DFT results

Formula & Symmetry & Case & Theory & Result \\
\hline
titanium zinc oxide Ti₃ZnO & Cmcm & - & r²SCAN & net magnetic moment 0.0 μB per atom \\
KAgBeSiS₄ & I-4 & - & r²SCAN & volume 21 Å³ per atom \\
Ba₂Sr₃O(O₂)₄ & P1 & - & derived from HSE06, and from the study of self-trapping (r²SCAN, with the carrier's self-interaction removed), with any spin-orbit correction & calculated band gap, with any spin-orbit shift, less the depth of the self-trapped hole's level 2.14 eV \\
CsNbTeO6 & Ima2 & (100) surface & r²SCAN & surface energy 1.1 J/m² \\
Sr₃BSbN₂ & Pnma & neutral point defect V_N, under nitrogen-rich conditions & r²SCAN+rVV10 & formation energy 3.4 eV \\
Ta3VN4 & P-6m2 & - & r²SCAN & bulk modulus 348 GPa \\
intermetallic LuY₉Co₈Al₆ & Pm & - & r²SCAN & net magnetic moment 0.0 μB per atom \\
scandium vanadium carbide Sc₃V₇C₈ & I4/m & (110)-oriented surface & r²SCAN & surface energy 2.1 J/m² \\
BaCu₃Ni₃Mn(P₂O₇)₄ & P2 & - & r²SCAN+U & volume 11 Å³ per atom \\
Rb₂CdZnH₂Te₂ & Pmc2₁ & - & r²SCAN+rVV10 & net magnetic moment 0.0 μB per atom \\
iridium gallium germanide Ir₄Ga₃Ge₄ & R-3m & - & r²SCAN & formation energy -0.3 eV per atom \\
lithium scandium oxide & I4₁/amd & - & HSE & calculated band gap 5.8 eV \\
Ba2Pd5Ge4 & Cmce & - & r²SCAN & density 7.84 g/cm³; energy above competing phases -6 meV/atom; cohesive energy 4.35 eV/atom; states at Fermi level 0.37 per eV per atom \\
NaV₂O₄F & Pmmn & (001)-oriented surface & r²SCAN & ionization potential 4.0 eV \\
calcium vanadium oxide Ca₃VO₄ & Cmmm & - & r²SCAN+U & density 3.85 g/cm³; energy above competing phases 41 meV/atom \\
Ca₃Te₂Se & P6₃/mmc & (10-10)-oriented surface & r²SCAN+rVV10 & surface energy 0.6 J/m² \\